[AK13] LiBC4N4 in P-43m: mean electronic relative permittivity = 2.027, long-wavelength refractive index (mean over directions) = 1.424, birefringence (extraordinary less ordinary index) = 0.000
[DFT-PBEsol] CaSiP2 in I-42d (remark: doubtful): mean electronic relative permittivity = 10.44, long-wavelength refractive index (mean over directions) = 3.232
[DFT-r2SCAN] LuZnPO in R-3m, uniaxial [1-100] strain of -2.4% (remark: doubtful): mean electronic relative permittivity = 7.799, long-wavelength refractive index (mean over directions) = 2.793
[AM05] Hf2SnTiO8 in Cmm2: mean electronic relative permittivity = 5.249, long-wavelength refractive index (mean over directions) = 2.291
[SOGGA] SrYInSnO6 in R3: mean electronic relative permittivity = 4.320, long-wavelength refractive index (mean over directions) = 2.079, birefringence (extraordinary less ordinary index) = -0.069
[DFT-PBEsol] Rb3KCu4O4 in Imm2 (remark: doubtful): mean electronic relative permittivity = 3.904, long-wavelength refractive index (mean over directions) = 1.976
[DFT-r2SCAN] ZrTi2Ni3Si3 in P3m1 (remark: doubtful): mean electronic relative permittivity = 19.16, long-wavelength refractive index (mean over directions) = 4.378
[DFT-r2SCAN] Cd2SnS4 in I-42m: mean electronic relative permittivity = 5.187, long-wavelength refractive index (mean over directions) = 2.278, birefringence (extraordinary less ordinary index) = 0.030
[DFT-PBEsol] GeHf2C3 in P3m1 (remark: doubtful): mean electronic relative permittivity = 14.40, long-wavelength refractive index (mean over directions) = 3.796
[DFT-PBEsol] CsAuSe3 in C2/c (remark: doubtful): mean electronic relative permittivity = 8.637, long-wavelength refractive index (mean over directions) = 2.939
[DFT-PBEsol] NaPtPS4 in I4/mcm: mean electronic relative permittivity = 5.620, long-wavelength refractive index (mean over directions) = 2.371
[DFT-PBEsol] Al5P2Sb3 in I-4m2 (remark: doubtful): mean electronic relative permittivity = 10.79, mean lattice thermal conductivity at 300 K = 21.65 W/(m K), lattice thermal conductivity across the c axis at 300 K = 25.46 W/(m K), mean lattice thermal conductivity at 300 K with a single isotope of each element = 21.97 W/(m K), long-wavelength refractive index (mean over directions) = 3.284